1. α-Si₃N₄, Mg interstitial (Mgᵢ): r²SCAN (remark: the guest may have taken a host atom's site; this charge state isn't settled) Bader charge of the Mg atom (defect charge -1) 1.71 e, Bader charge of the Mg atom (defect charge -2) 1.70 e, Bader charge of the Mg atom (defect charge -3) 1.70 e, Bader charge of the Mg atom (defect charge -4) 1.70 e